DFT results

Formula & Symmetry & System & Functional & Result \\
\hline
ordered Hf1.5Ti0.5Pd & P4mm, tetragonal & -2.4% biaxial strain in (001), no Poisson relaxation & TM & N(E) within ~0.2 eV of E_F 0.633 states/eV per atom; ΔE vs. the undeformed cell 23.62 meV per atom; avg. in-plane stress (+ = tension) -8.862 GPa \\
LaSeF & P6_3/mmc, hexagonal & - & AM05 & mean atomic volume 20.8 A^3/atom \\